Simulation summary

compound; space group; theory; remark; energy of formation [eV per atom]; experimental value
baddeleyite-type HfO2; -; HSE06 hybrid DFT; doubtful: it includes the strain energy of another functional's geometry; -3.8; formation enthalpy = -1144.7 kJ/mol (monoclinic, 298 K)
HfPt4; #87; r2SCAN meta-GGA; -; -0.8; -
Mg2CoAl3; P63/mmc; HSE06 hybrid DFT; doubtful: it includes the strain energy of another functional's geometry; -0.1; -
W2CuAl5; #123; HSE06 hybrid DFT; doubtful: it includes the strain energy of another functional's geometry; -0.2; -